crystal; symmetry; system; functional; remark; result
AlH(CH₃)₂* → AlH(CH₃)* + CH₃* on the (110) face of RhAl, Al/Rh-terminated, with 3.0 CH₂CHCH₂ nm⁻² preadsorbed; -; 1.01 nm² cell; harmonic transition-state theory on r2SCAN+rVV10//rev-vdW-DF2; "the same calculation in rev-vdW-DF2 missed its lab check on clean surfaces' barriers; the saddle has no imaginary mode on a rigid slab"; "log₁₀ of the forward rate constant k_f (s⁻¹) at 200 °C 2.4; log₁₀ of the forward rate constant k_f (s⁻¹) at 300 °C 4.1; log₁₀ of the forward rate constant k_f (s⁻¹) at 400 °C 5.4; log10(k_rev/s⁻¹) at 300 °C, per site at unit coverages 3.6; log10 of the reactive sticking probability at 300 °C, assuming no blocking by the layer 0.0"
an extra Mo atom in amorphous Sc2O3; -; charge 0, mean over cells' lowest sites; HSE06 on r2SCAN geometries; "not checked against measurements; a learned potential made the glass"; solution energy relative to a free molybdenum atom -1.18 eV
Rh; Fm3̄m; Cu randomly substituted for Rh, 12.0 per 100 lattice sites; LDA on PBEsol geometries; -; density of states at the Fermi level 1.3 states/(eV atom)
Co(CO)4 adsorbed on Al/Co-terminated CoAl(110) precovered with 4.4 CH3 per nm²; -; 0.91 nm² cell; optB88-vdW//rev-vdW-DF2; "the same calculation in rev-vdW-DF2 missed its lab check on clean surfaces; the layer rearranges into a higher form than its reference, and a lower one may exist; a pose with a barely broken bond is lower; an adsorbed state may be short-lived; it may split as it lands"; "adsorption energy (negative values indicate binding) -3.33 eV; adsorption energy difference from the bare surface (positive if weaker) 0.45 eV"
bare Pt(111); -; Xe atom (bonded to Pt of the surface) of reacted XeF2 (split into Xe (on Pt) and 2 × F (on Pt)), coverage 0.94 per nm²; r2SCAN+rVV10; other products may be lower; "Xe–Pt bond length to the surface 2.99 Å; height relative to the topmost heavy atom of the surface before adsorption 3.0 Å"
amorphous In-Zn oxide (In:Zn = 2:1); -; "Zn atom (neighbours O at 1.92, 1.96, 2.00, 2.17 and 2.43 Å; nearest metal Zn at 2.92 Å; 2.42 Å from the defect) at interstitial H (charge +1; as a hydroxyl; nearest metals Zn at 2.4 Å, Zn at 2.5 Å, In at 2.6 Å, Zn at 2.6 Å and Zn at 3.0 Å)"; HSE06 on r2SCAN geometries; "such values missed their lab check; a learned potential made the glass"; "C_Q(⁶⁷Zn) 33.5 MHz; quadrupole asymmetry parameter η 0.52"
crystalline AlP (F-43m) containing 6.25 Sn_Al impurities per hundred Al sites (1.5×10²¹ cm⁻³); -; periodic array of neutral dopants, at the undoped r2SCAN lattice, no spin-orbit coupling; r2SCAN meta-GGA; not checked against measurements; free-electron count per dopant 1
fluorinated monoclinic HfO2(001), with 7.6 bridging F per nm²; -; F atom (bonded to Cl, and to Hf of the surface) of intact adsorbed ClF3, coverage 0.95 per nm²; HSE06 ΔSCF on r2SCAN+rVV10 geometries; "its lab check passed, but had no case like this; one of several forms of this termination; the surface is metastable, as it has a lower form; at best metastable, as a reacted form is lower; less sure, as electrons probably drifted into a level that the hole pulls down"; F 1s BE (vs. E_vac of the adsorbate-free surface, one-point calibration to experiment) 691.57 eV
monoclinic ZrO2; P21/c; Y on Zr's site next to a vacancy of O, charge 0, spin 1/2, on the O site with 3 Zr at a mean 2.09 Å, about C1 symmetry, nucleus: Y with 6 O at 2.16 to 2.29 Å, part of the defect, 4.08 Å from the atom with the most spin; r2SCAN on HSE06 geometries; -; Voronoi atomic spin population ρ 0.141 electrons
B on Ru's site in amorphous Ru50Zr50; -; mean over sites; RPBE on r2SCAN geometries; "the same calculation in r2SCAN missed its lab check; a learned potential made the glass; only 1 site gave a value; sites were chosen for an easy hop of the host's atom"; Q − Q_self for the vacancy hop, with Ru as the self-diffusing atom (barrier difference less binding) 0.45 eV
second intermediate in the aqueous cleavage of the Ge-Ge bond of GeH(GeH3)(OH)-GeH3 (a cluster model of germanium) by NH2O⁻; -; "3 further explicit waters, etchant at 1 mol/L, associative path; at this point: with the bond broken and a new group on the center"; ωB97M-V/SMD//B3LYP-D4; -; "IAO-derived charge of the germanium center 1.02 e; leaving-germanium IAO charge -0.40 e"
hydroxylated α-cristobalite SiO₂(101) (single silanols, 4.9 OH/nm²); -; band of the antisymmetric N-H stretch of NH2 bonded to Hf (one mode per cell) at the reacting site after the step O-HfBr3* + NH3 → O-HfBr2(NH2)* + HBr (earlier: HfBr4 binds at O-H and loses Br as HBr), 1.6 nm² cell; rev-vdW-DF2; the product may have lower forms; mean bond length ⟨r⟩ of the stretching bonds 1.024 Å